First-principles data

According to r2SCAN+rVV10, ZrO2 (polar orthorhombic, No. 29) doped with Nb on 6.25% of cation sites and N on 3.12% of anion sites (stress-free, one Zr30Nb2O62N2 SQS, homogeneous ferroelectric reversal, oxygen shifting across the cation planes via the Pbcm phase) has a volume per cation site (at the transition state) of 33.03 Å³ and a calculated band gap (at the transition state) of 3.6 eV. According to r2SCAN+rVV10, tetragonal (P42/nmc) HfO2 with Al on 6.25% of the cation sites, Gd on 6.25% of the cation sites and compensating vacancies on 3.12% of the O sites (stress-free, one quasi-random Hf28Al2Gd2O62 cell) (remark: the tetragonal cell is distorted, and is tetragonal only on average) has a volume per cation site of 33.19 Å³. According to r2SCAN+rVV10, layered hexagonal (held flat) Zn0.67Mg0.33O with uncompensated vacancies on 4.17% of the O sites (fully relaxed Zn32Mg16O46 supercell, one special quasi-random structure) has a volume per cation site of 21.94 Å³ and a c/a ratio of 1.271. According to r2SCAN+rVV10, Ba,Mo-codoped polar orthorhombic HfO2 (Pca2₁) with 6.25% Ba and 6.25% Mo on the cation sites (unstressed, a single quasi-random Hf28Ba2Mo2O64 supercell, uniform P reversal in which polar and spacer layers trade places) has a volume per cation site (at the transition state) of 34.68 Å³ and a calculated band gap (at the transition state) of 2.2 eV. At the r2SCAN+rVV10 level, La,Nb-codoped polar orthorhombic ZrO2 (Pca2₁) with 6.25% La and 6.25% Nb on the cation sites (ε = +2% (biaxial), (001) film, Zr28La2Nb2O64 SQS supercell, uniform P reversal along the tetragonal-mediated path) (remark: the tetragonal structure is no minimum here, so the path may pass by others) shows a volume per cation site (at the transition state) of 35.59 Å³ and a calculated band gap (at the transition state) of 3.8 eV. According to r2SCAN+rVV10, GaN in the NaCl (B1) structure containing 8.33% zinc and 8.33% tin on the metal sites (fully relaxed Ga40Zn4Sn4N48 supercell, one special quasi-random structure) has a volume per cation site of 19.27 Å³. At the r2SCAN+rVV10 level, antipolar orthorhombic (Pbca) ZrO2 with Mg on 6.25% of the cation sites and compensating vacancies on 3.12% of the O sites (clamped to the polar phase's (111) plane at -2% biaxial strain, in its own lowest orientation, one quasi-random Zr30Mg2O62 cell) shows a volume per cation site of 33.13 Å³ and a mean in-plane stress (positive if tensile) of -4.3 GPa. According to r2SCAN+rVV10, wurtzite GaN with Mg on 16.7% of the cation sites and Sn on 16.7% of the cation sites (stress-free, one quasi-random Ga32Mg8Sn8N48 cell) has a volume per cation site of 24.24 Å³, a c/a ratio of 1.617 and a mean internal parameter u of 0.3786.